First-principles data

We ran DFT-PBEsol on ordered Ir₃Te₇.₇₅Se₀.₂₅ (R3) and found that its electronic density of states near the Fermi level (within about 0.4 eV) is 0.326 states/eV per atom. When SrAgZnSi₂(1 0 0) surface (I4̄m2) (4.3-Å-thick slab) is calculated with DFT-HSE06 (remark: doubtful: it includes the strain energy of another functional's geometry), the E_surf is 0.95 J/m^2. When a neutral Sn antisite on the Pt site (next to 3 S and 3 Se) in SnPt₃S₃Se₅ (Pm) (24-atom host supercell) is calculated with r²SCAN+D3(BJ), the average outward movement of the atoms coordinating the defect site is 0.157 Å and the greatest distance moved by any host atom is 0.178 Å. When Zn2Ge2P3As (C2) is calculated with SevenNet-l3i5+D3(BJ) (machine-learned potential), the bulk modulus is 76 GPa. We ran DFT-PBEsol on the (11-20) surface of Pb2SnSTe2 (P3m1) (6.6 Å film) and found that its electron affinity χ is 4.07 eV. We ran DFT-r2SCAN on UPO₄Cl(0 0 1) surface (Cmcm) (3.5-Å-thick slab) and found that its E_surf is 0.67 J/m^2. We ran PET-MAD-S 1.6+D3(BJ) (machine-learned potential) on a 2D sheet of USb₂O₆ (C2/m) (2 layers thick) and found that its cleavage energy is 0.55 J/m^2. When the (100) surface of Si2C (I-4m2) (6.5 Å film) is calculated with DFT-PBEsol, the theoretical bandgap energy is 0.00 eV. When CsRbMgI₄ (I4mm) is calculated with DFT-r2SCAN, the V/N is 45.4 Å³ per atom. We ran r²SCAN+SOC on a Pb dopant on a P site in ordered RuAs₁.₅P₀.₅ (Pm) (1/4 substitution) (remark: doubtful: it includes the strain energy of another functional's geometry) and found that its substitutional energy is 2.45 eV. When HfTaNb (Cm) is calculated with DFT-r2SCAN, the electronic density of states near the Fermi level (within about 0.4 eV) is 1.191 states/eV per atom. When IrWO₄ (I4₁md) is calculated with vdW-DF-C09 (remark: doubtful: it includes the strain energy of another functional's geometry), the E_f is -1.57 eV atom⁻¹. We ran CHGNet 0.3.0 (machine-learned potential) on Nb₂TiVO₈ (Cmmm) and found that its V/N is 11.6 Å³ per atom. We ran DFT-r2SCAN on V₄Cr₅ (C2/m) and found that its electronic density of states near the Fermi level (within about 0.4 eV) is 0.737 states/eV per atom. We ran DFT-HSE06 on a neutral Rh antisite on the vanadium site in V₂RhC (P6₃/mmc) (32-atom host supercell) and found that its electronic density of states near the Fermi level (within about 0.4 eV) is 0.515 states/eV per atom. When an Ag dopant on a Ta site in Ta₂GaC MAX phase (1/16 substitution) is calculated with DFT-r2SCAN, the a-axis length is 3.107 Å, the lattice parameter c is 13.66 Å, the average nearest-neighbor distance at the 3-coordinate dopant site is 2.551 Å and the relative variation of the volume per atom is 0.800 %.